An O atom (bonded to 1 In, 1 Ga and 1 Zn; 3.22 Å from the defect) at an O vacancy holding one H (charge -1; as H on metal; the missing O was bonded to 3 In; nearest metals In at 1.9 Å, In at 2.0 Å, In at 2.2 Å, Zn at 3.0 Å and In at 3.1 Å) in amorphous form of InGaZnO4 was studied in LAK on r²SCAN geometries (remark: such values missed their lab check; a learned potential made the glass; it may ionize in a larger cell; metals trap two of the electrons, and in HSE06 such forms are almost never as stable as charge +1), where its quadrupole coupling C_Q of ¹⁷O equals 4.08 MHz.
Within LAK on r²SCAN geometries, an O atom (bonded to 2 In, 1 Ga and 1 Zn at 1.86 to 2.23 Å) in non-crystalline In–Ga–Zn oxide with [In]:[Ga]:[Zn] = 1:1:2 (quenched, defect-free, sample ID 5) (remark: such values missed their lab check; a learned potential made the glass; the sign means little, as η is near 1) is found to have a quadrupole coupling C_Q of ¹⁷O of -2.57 MHz.
An O atom (bonded to 2 Ga and 1 Zn; 3.28 Å from the defect) at interstitial H (charge +1; as a hydroxyl; nearest metals Ga at 2.4 Å, In at 2.7 Å, In at 2.7 Å, Ga at 3.0 Å and Zn at 3.3 Å) in non-crystalline In–Ga–Zn oxide with [In]:[Ga]:[Zn] = 1:3:2 was studied in HSE06 on r²SCAN geometries (remark: such values missed their lab check; a learned potential made the glass), where its quadrupole coupling C_Q of ¹⁷O equals 5.31 MHz.
An O atom (bonded to 3 Ga; 2.93 Å from the defect) at an O vacancy (charge +2; the missing O was bonded to 1 Ga and 3 Zn; nearest metals Ga at 2.1 Å, Zn at 2.2 Å, Zn at 2.2 Å, Zn at 2.2 Å and Ga at 3.0 Å) in a-Ga-Zn-O (cation ratio Ga:Zn = 1:1) was studied in r2SCAN (remark: such values missed their lab check; a learned potential made the glass; includes a lasting rearrangement of the glass), where its quadrupole coupling C_Q of ¹⁷O equals 5.07 MHz and its field-gradient asymmetry η equals 0.50.
An O atom (bonded to 2 In and 2 Ga at 1.88 to 2.31 Å) in a-In-Ga-O (cation ratio In:Ga = 1:1) (quenched, defect-free, sample ID 2) was studied in HSE06 on r²SCAN geometries (remark: such values missed their lab check; a learned potential made the glass), where its quadrupole coupling C_Q of ¹⁷O equals -2.91 MHz.
Within HSE06 on r²SCAN geometries, an O atom (bonded to 3 In; to 3 In and 1 Zn without the defect; 3.32 Å from the defect) at an O vacancy holding one H (charge -1; as H on metal; the missing O was bonded to 3 In and 1 Zn; nearest metals Zn at 1.8 Å, In at 2.2 Å, In at 2.7 Å, In at 2.8 Å and In at 3.4 Å) in non-crystalline In–Ga–Zn oxide with [In]:[Ga]:[Zn] = 2:1:1 (remark: such values missed their lab check; a learned potential made the glass; it may ionize in a larger cell; metals trap two of the electrons, and in HSE06 such forms are almost never as stable as charge +1) is found to have a quadrupole coupling C_Q of ¹⁷O of 5.26 MHz.